First-principles data

gaseous HNMe2, name: dimethylamine by G0W0@ωB97X-D3(BJ)//ωB97X-D3(BJ) -> binding energy of occupied level 7 counted down from the HOMO, degenerate levels counted once 16.9 eV
NH$_3$* + F* → NH$_2$* + HF* on Ir(100) by RPBE//rev-vdW-DF2 (remark: not checked against measurements) -> reaction energy with each species adsorbed separately -0.03 eV
Si$_2$CN$_4$ (space group #41), interstitial Mo atom, each chemical potential set to the energy per atom of the pure element by r²SCAN with HSE06 band edges (remark: a lower state may be missing; not checked against measurements) -> midgap formation energy 2.83 eV, favoured charge state with the Fermi energy at the middle of the band gap 0.00 e
extra C atom at an interstitial site near the amorphous Al$_2$O$_3$/amorphous InGaZn$_4$O$_7$ interface, 3.5 Å into the amorphous InGaZn4O7 from interface 2, bonded to 3 O at charge +4, bonded to 1 In + 2 O at charge +2 by DFT (r2SCAN) (remark: one site in one model; shallow levels aren't counted; includes a wider rearrangement of the stack) -> stable charge state at the VBM of amorphous InGaZn$_4$O$_7$ 4 e, equilibrium charge state at E$_F$ = E$_C$ in a-InGaZn$_4$O$_7$ 2 e
the aqueous cleavage of the W-O bond of WO2(OH)-OWO2OH (a cluster model of WO3) by H2O2 (keeping its O-O bond), 3 further explicit waters, etchant at 1 mol/L, a path on which the metal first binds the new group by PBE0-D3(BJ)/SMD//B3LYP-D4 (remark: this method missed its lab check; includes the metal's uptake of water; the metal may hold too few waters; forms with a further bridge, which can be much lower, were left out) -> Gibbs energy ΔG at 25 °C of the third intermediate referenced to the separated reactants (uncleaved bond, new ligand other than water at the metal centre) -40.2 kJ mol⁻¹, fourth transition-state free energy with respect to infinitely separated reactants (hydrogen transfer, 25 °C) 6.6 kJ mol⁻¹, Gibbs energy of the fourth intermediate relative to the separated reactants, with the bond whole and a new group other than water on the metal, 25 °C -21.1 kJ mol⁻¹, relative free energy ΔG of the W–O bond-breaking transition state TS5 at 25 °C (separated reactants taken as zero) -6.2 kJ mol⁻¹, G$_{rel}$ of the product complex (25 °C, reference: infinitely separated reactants) -17.5 kJ mol⁻¹
adsorbate-free Cu$_2$O(111), ordered monolayer of the carboxylic acid C12H25NO2 (R-COOH → RCOO* + H*, R = 11-aminoundecyl, H* on a surface anion) by rev-vdW-DF2 (remark: this kind of calculation missed its lab check; a non-stoichiometric surface may be more stable; at one density or more, not every molecule is bonded to the surface; at one density or more, protons moved, so the layer isn't quite the equation's product; at one density or more, includes a rearrangement of the surface) -> most favorable packing density by energy per molecule (3.23 or 4.84) 3.23 molecules/nm²
β-Si3N4(0001) with 6.0 NH2 and 6.0 NH per nm², etch step (*N)2(*NH)Ti(NH2) + HCl(g) → (*N)2(*NH)TiCl + NH3(g) (HCl replacing NH2; Ti in place of the reacting Si atom), 1.50 nm² cell by HSE06-D3(BJ)//r²SCAN+rVV10 (remark: r2SCAN+rVV10 missed its lab check on barriers; a higher saddle may lie on the way; the saddle covers only a later part of the step) -> barrier height above the first point on the reaction path 0.13 eV, transition-state energy minus the sum of the isolated reactant energies -1.31 eV, overall reaction barrier, taken as the greatest climb from any state to a later one on the energy profile including desorption 0.15 eV
MgZnO$_2$ (space group #26), substitutional Ni on the Zn site, ordered alloy, under the most favorable growth conditions for the defect, Δμ_Ni = 0 eV and Δμ_Zn = -0.75 eV relative to the elemental phases by r²SCAN with HSE06 band edges (remark: the host itself is unstable; the chemical potentials are unsure; not checked against measurements) -> E$_f$(q = +1, E$_F$ = E$_{VBM}$) -0.88 eV, E$_f$(q = 0, E$_F$ = E$_{VBM}$) 0.91 eV, E$_f$(q = -1, E$_F$ = E$_{VBM}$) 5.43 eV, midgap formation energy 0.91 eV
V_O near the a-Al$_2$O$_3$/1L-WSe$_2$ interface, a-Al$_2$O$_3$ side, 2.5 Å from interface 2, site with 3 Al nearest neighbors by HISS (remark: one site in one model; not converged with the cell's size; a lower structure may be missing; the same calculation in HSE06 missed its lab check) -> trap level E$_t$(+2/0) measured from E$_V$ of the WSe$_2$ monolayer 0.58 eV
an extra Fe atom in hydrogenated amorphous silicon nitride (SiN:H) with 20% H, mean over cells' lowest sites by PBEsol on r²SCAN geometries (remark: not checked against measurements; the glass is a bond-switching model; the guest binds to a flaw of the glass in some cells; an electronic state is unsure; inside a band) -> trap level E$_t$ − E$_v$ (+3/+2) -0.53 eV
unsupported 5-cation-layer (111) slab cleaved from ferroelectric o-Hf$_{0.5}$Zr$_{0.5}$O$_2$ (Pca21), polar direction c, Hf/Zr/Hf/Zr plane sequence, each surface loses 4 O and gains as many NH per 45 Å² cell by PBEsol on r²SCAN+rVV10 geometries (remark: not checked against measurements; sensitive to the arrangement of H) -> vacuum level difference between the polar faces (positive minus negative) -1.21 eV
amorphous gallium zinc oxide with an atomic Ga:Zn ratio of 5:1, Zn atom (neighbours O at 1.95, 1.95 and 1.97 Å; H at 1.61 Å; nearest metal Ga at 2.89 Å; 1.61 Å from the defect) at interstitial H (charge -1; as H on metal; nearest metals Zn at 1.6 Å, Ga at 1.7 Å, Ga at 3.0 Å, Ga at 3.1 Å and Ga at 3.6 Å) by LAK ΔSCF on r²SCAN geometries (remark: not checked against measurements; a learned potential made the glass; usually not the lowest form at this charge; without the cell's charged background, about 0.2 eV higher per unit of positive charge) -> XPS chemical shift ΔE$_b$ of the Zn 2p level relative to its mean in the defect-free film -0.36 eV
TiN (space group Fm-3m), B step (close-packed, with a triangular microfacet) on the Ti-ended (111) surface, unreconstructed, one layer high, from the vicinal (221) surface with terraces 8.6 Å wide, lowest-energy edge termination in PBEsol at midway chemical potentials, whose least coordinated atom is Ti with 3 neighbours, with 0.67 more N atoms per period than the crystal and its terraces would have by r²SCAN+rVV10 on rescaled PBEsol geometries (remark: run without spin, though a magnetic state lies lower; such dipoles came out smaller than the few measured ones) -> step-induced dipole moment μ per edge repeat (μ > 0 lowers the work function) 0.442 D
CHCHCCHCHC/Pt(111) adsorption system by rev-vdW-DF2 -> shortest adsorbate-to-substrate C–Pt bond distance 1.99 Å, longest C-C bond length in the adsorbate 1.44 Å
elementary step *H$_2$O$_2$ → 2 *OH on Mo(110) in the presence of 4.5 preadsorbed N(CH$_3$)$_2$ species per nm², periodic surface cell of 1.12 square nanometres by RPBE//rev-vdW-DF2 (remark: the layer rearranges into a higher form than its reference, and a lower one may exist; only an estimate, as no saddle converged) -> reverse reaction barrier with respect to separately adsorbed products 4.56 eV
wurtzite AlN alloyed with Be and Zr at 4.17% and 4.17% of the cation sites, respectively, zero pressure, single Al$_{44}$Be$_2$Zr$_2$N$_{48}$ SQS realization, lowest switching path found with all atoms free to move independently, 48 f.u. by HSE06 on r²SCAN+rVV10 geometries (remark: not checked against measurements) -> energy barrier to polarisation reversal, ΔE$_b$ 79.0 meV per formula unit
gaseous ICl, name: iodine monochloride by G0W0@ωB97X-D3(BJ)//ωB97X-D3(BJ) -> binding energy of occupied level 1 counted down from the HOMO, degenerate levels counted once 10.2 eV, binding energy of occupied level 2 counted down from the HOMO, degenerate levels counted once 13.1 eV, binding energy of occupied level 3 counted down from the HOMO, degenerate levels counted once 14.3 eV
C vacancy near the interface of SiO$_2$ on the (1$\bar{1}$00) face of 4H-SiC, 4-fold Si-coordinated site in 4H-SiC, 2.1 Å away from interface 2 by hybrid DFT (HSE06) (remark: one site in one model; this method missed its lab check) -> effective Hubbard correlation energy U of the defect at charge -1 0.27 eV
amorphous HfO$_2$ with a surface OH density of 6.7 nm⁻², surface O atom (bonded to Hf, and to Zr of the adsorbate; level with the adsorbate-free surface's top heavy atom) beside the adsorbed product of the step O-H* + ZrCl4 → O-ZrCl3* + HCl, surface coverage 0.84 nm⁻² by r²SCAN ΔSCF on r²SCAN+rVV10 geometries (remark: its lab check passed, but had no case like this; one small patch, and a learned potential made the glass; the product may have lower forms) -> O 1s binding energy (referenced to the vacuum level of the adsorbate-free surface, calibrated to one measured line) 534.73 eV, O 1s relative binding energy (substrate line set to zero) 0.39 eV, initial-state O 1s chemical shift referenced to the substrate signal 0.21 eV, final-state component of the O 1s CLS (referenced to the substrate line) 0.18 eV
corundum (Al$_2$O$_3$), substitutional N on the O site complexed with substitutional Zr on the Al site, charge -1, spin 1/2, about C1 symmetry, nucleus: O with 3 Al at 1.79 to 1.99 Å and 1 Zr at 2.09 Å, 2.09 Å from the atom with the most spin by PBEsol on HSE06 geometries -> ¹⁷O isotropic hyperfine coupling constant 2.87 MHz, A$_{dip}$(¹⁷O) (A∥ = A$_{iso}$ + 2A_dip) -5.38 MHz, ¹⁷O quadrupole coupling constant -2.39 MHz, spin density integrated over the atom's Voronoi cell 0.067 electrons
(101) surface of α-cristobalite SiO$_2$ with 4.9 Q³ silanols per nm², reaction O-H* + InMe2(dmp) → O-InMe(dmp)* + CH4 (first ligand exchange; dmp = 3-dimethylaminopropyl), computational cell spanning 1.63 nm^2 by transition-state theory on HSE06-D3(BJ)//r²SCAN+rVV10 (remark: r2SCAN+rVV10 missed its lab check on barriers) -> log10 surface reaction rate constant (s⁻¹, from the adsorbed state, 100 °C) 4.7, log10 surface reaction rate constant (s⁻¹, from the adsorbed state, 200 °C) 6.5, log10 surface reaction rate constant (s⁻¹, from the adsorbed state, 300 °C) 7.7, log10 surface reaction rate constant (s⁻¹, from the adsorbed state, 400 °C) 8.5
a Ga dangling bond (backed by three N) with added F near the interface of Si3N4 on the polar faces of Al0.25Ga0.75N, 0.6 Å into the Al0.25Ga0.75N from interface 1, the metal face, (0001), of Al0.25Ga0.75N against Si3N4 by DFT (r2SCAN) (remark: one site in one model; the site was built around H, so may be tight; a lower structure may be missing; the passivant also bonds to other atoms; not checked against measurements) -> F binding energy, interstitial reference 6.0 Å into the Al$_{0.25}$Ga$_{0.75}$N (positive = bound), E$_F$ at the Al$_{0.25}$Ga$_{0.75}$N midgap 4.03 eV
silicon vacancy on the (103)-oriented surface of C11b-structured MoSi$_2$ with both Mo and Si in the terminating layer, ideal, unreconstructed surface by DFT (r2SCAN) (remark: this method missed its lab check on pure metals' adatoms; may include the magnetism of the slab's underside; uses lower magnetic states in which it wasn't relaxed; this ideal face wouldn't be stable in equilibrium; may not be converged with the cell's size) -> E$_a$ of diffusion ∥ [010], formation energy included, stoichiometric crystal at 300 °C 2.27 eV, total activation energy of diffusion (E$_{form}$ + E$_{mig}$), direction perpendicular to [010], stoichiometric crystal at 300 °C 3.16 eV
Mo_Ni at the Σ11 (113)[1$\bar{1}$0] symmetric tilt grain boundary in CaF2-type NiSi$_2$, areal solute density 1/0.72 nm⁻² by DFT-PBEsol (remark: not checked against measurements; the cut leaves faces that lie above the crystal's plain ones) -> change in Griffith work of interfacial separation per solute atom (Rice-Wang, negative if embrittling), solute at the energetically preferred site on either fracture surface 0.45 eV
(11$\bar{2}$0)-oriented α-AlF$_3$, ligand transfer F* + SiCl2(CH3)2 → Cl* + SiFCl(CH3)2, which hands Cl to a top Al atom (originally bonded to 5 F), in-plane supercell area: 1.39 nm2 by r²SCAN+rVV10 (remark: not checked against measurements) -> reactant adsorption energy before reaction (negative means binding) -1.18 eV, energy change of reaction, separated reactants to products after desorption -0.20 eV, reaction energy from the separated reactants to the adsorbed products, before desorption -1.13 eV, E$_{des}$ of the gaseous product 0.93 eV
amorphous indium gallium zinc oxide with an atomic ratio of In:Ga:Zn = 4:1:1, O atom (bonded to 3 In; to 4 In without the defect; 3.28 Å from the defect) at interstitial H (charge -1; as a hydroxyl; nearest metals Zn at 2.4 Å, In at 2.5 Å, Zn at 2.7 Å, In at 2.8 Å and In at 3.0 Å) by DFT (r2SCAN) (remark: such values missed their lab check; a learned potential made the glass; it may ionize in a larger cell; metals trap two of the electrons, and in HSE06 such forms are almost never as stable as charge +1; the sign means little, as η is near 1) -> oxygen-17 quadrupolar coupling C_Q 3.86 MHz, EFG tensor asymmetry 0.98
C$_2$H$_4$* dissociation to 2 CH$_2$* on the Al termination of Ni$_2$Al$_3$(10$\bar{1}$1) by optB88-vdW//rev-vdW-DF2 (remark: the same calculation in rev-vdW-DF2 missed its lab check) -> transition-state energy relative to the adsorbed reactant 1.69 eV, transition-state energy relative to the gas-phase reactant -0.01 eV
bare RuAl(110), ordered monolayer of the thiol C18H38S (R-SH → RS* + ½ H2, R = octadecyl) by BEEF-vdW on rev-vdW-DF2 geometries (remark: this kind of calculation missed its lab check; r2SCAN+rVV10's magnetism here may be an artefact) -> surface coverage that minimizes the energy per molecule (out of 3.19, 3.99 and 5.32) 3.99 molecules/nm²
(001)-oriented polar orthorhombic Hf$_{0.5}$Zr$_{0.5}$O$_2$ (space group Pca2_1) between short-circuited titanium-terminated TiN(111) electrodes, 8 cation planes thick, ordered alloy, rock-salt TiN strained to fit the film, abrupt single-domain model, polarization counted from cubic fluorite, with W in place of the metal of the electrode's first plane at its top interface, polarized toward the top interface, planes counted from the interface that the polarization points away from by r²SCAN+rVV10 (remark: not checked against measurements) -> mean QTAIM charge of the cations in cation plane 1 2.22 e, mean QTAIM charge of the cations in cation plane 2 2.66 e, mean QTAIM charge of the cations in cation plane 3 2.67 e, mean QTAIM charge of the cations in cation plane 4 2.67 e, mean QTAIM charge of the cations in cation plane 5 2.67 e, mean QTAIM charge of the cations in cation plane 6 2.67 e
otherwise H-covered Ge(001)-2×1, reaction Si3H8(g) → Si2H5* + SiH3* (dissociative adsorption; Si2H5 goes to the Ge atom and SiH3 to the Sn atom) at the two atoms of one dimer (bare Ge and bare Sn), 2.56 nm² cell by transition-state theory on r²SCAN+rVV10 (remark: this method missed its lab check on barriers; one fragment hasn't reached its own site) -> lg(r/s⁻¹) per free surface site, gas → TS, 1 Torr, 300 °C 1.4, lg(r/s⁻¹) per free surface site, gas → TS, 1 Torr, 400 °C 1.2, lg(r/s⁻¹) per free surface site, gas → TS, 1 Torr, 500 °C 1.1, log10 k$_{ads}$→TS (k in s⁻¹) at 300 °C 8.3, log10 k$_{ads}$→TS (k in s⁻¹) at 400 °C 8.8, log10 k$_{ads}$→TS (k in s⁻¹) at 500 °C 9.2
a Ge vacancy near the interface of SiO2 on Si0.5Ge0.5(001) strained to Si, 4.9 Å into the Si0.5Ge0.5 from interface 2, at a site bonded to 2 Ge + 2 Si by hybrid DFT (HSE06) (remark: one site in one model) -> total spin magnetization in charge state +1 1 Bohr magnetons, shortest distance between Ge atoms on opposite sides of the vacancy, charge state +1 2.90 Å, largest Hirshfeld-projected spin on any one atom, an Si atom, charge state +1 0.46 Bohr magnetons
InP (space group F-43m), Ni on In's site at the In core of the perfect 60° dislocation, Burgers vector 1/2⟨110⟩, line along ⟨110⟩, glide plane (111), core structure: glide set, with a 5/7 ring and a single period, one defect per 16.7 Å of line by DFT (r2SCAN) -> nearest-neighbour distance of Ni in the bulk, charge state -1 2.32 Å, q_Löwdin(Ni), bulk, defect charge -1 0.86 e, Hirshfeld-projected atomic moment of nickel in the bulk for defect charge -1 1.29 Bohr magnetons